Simulation summary

formula  system  theory  remark  result
the gas-phase ion-pair formation e⁻ + SeMe → Se⁻ + CH3⁺ + e⁻  -  ωB97M-V//ωB97X-D3(BJ)  not checked against measurements  minimum energy thermochemically required for the reaction at 0 K 10.45 eV
Sr-doped monoclinic Hf<sub>0.5</sub>Zr<sub>0.5</sub>O<sub>2</sub> (P21/c) with Sr on 3.12% of cation sites and charge-compensating vacancies on 1.56% of O sites  in-plane lattice fixed to the polar phase's (111) plane at -1% biaxial strain, most stable orientation of this phase, one Zr<sub>16</sub>Hf<sub>15</sub>SrO<sub>63</sub> special quasirandom structure  r²SCAN+rVV10  the monoclinic phase is strongly distorted  Z*(Sr), mean 2.67 e; Z*(Hf), mean 5.19 e; Z*(Zr), mean 5.27 e; Z*(O), mean -2.62 e